Calculated properties

Compound; Space group; Method; Powder-averaged static d [pm/V]; Largest static d for like polarisations [pm/V]
ZnGaAlSe4; I-4; r2SCAN, static, by perturbation theory; 20.03; 27.36
CaHBO₃; P2₁; r2SCAN, static, by perturbation theory; 0.35; 0.58
chalcopyrite MgSiP2; I-42d; r2SCAN, static, by perturbation theory; 32.62; 44.57
KLiNb₂O₆; R3; r2SCAN, static, by perturbation theory; 14.48; 19.26
CsRbNb₂O₆; R3m; r2SCAN, static, by perturbation theory; 13.42; 17.21
gamma-TeO₂; -; r2SCAN, static, by perturbation theory; 0.57; 0.78
SrBe₃O₄; P-62c; r2SCAN, static, by perturbation theory; 0.55; 0.79
RbAlH₄; F-43m; r2SCAN, static, by perturbation theory; 1.27; 1.73
Ba2TiGe2O8; P4bm; r2SCAN, static, by perturbation theory; 3.09; 3.54
ZnI2; I-42d; r2SCAN, static, by perturbation theory; 9.11; 12.44
HBO2; R3; r2SCAN, static, by perturbation theory; 1.10; 1.54
TlVTeO5; Cc; r2SCAN, static, by perturbation theory; 12.90; 20.82
CaLaO(BO₃); R3; r2SCAN, static, by perturbation theory; 2.75; 4.01
defect chalcopyrite HgGa₂S₄; -; r2SCAN, static, by perturbation theory; 21.14; 28.89
Mg2ScNbO6; R3; r2SCAN, static, by perturbation theory; 4.64; 9.89
MgCd₃F₆; R32; r2SCAN, static, by perturbation theory; 1.17; 1.70
Rb3Nb3O6(BO3)2; P31m; r2SCAN, static, by perturbation theory; 8.77; 15.42
BaTeO₃; R3m; r2SCAN, static, by perturbation theory; 11.68; 15.94
BaPbBr₂F₂; P4mm; r2SCAN, static, by perturbation theory; 3.13; 3.73
ZnIBr; I2₁2₁2₁; r2SCAN, static, by perturbation theory; 5.61; 7.67
MgGaF₃; R3m; r2SCAN, static, by perturbation theory; 0.88; 1.67
LiNbO3-type ZnTiO3; R3c; r2SCAN, static, by perturbation theory; 10.91; 25.50
ZnAlSbTe; Cc; r2SCAN, static, by perturbation theory; 62.26; 88.13
LuHO; F-43m; r2SCAN, static, by perturbation theory; 3.47; 4.75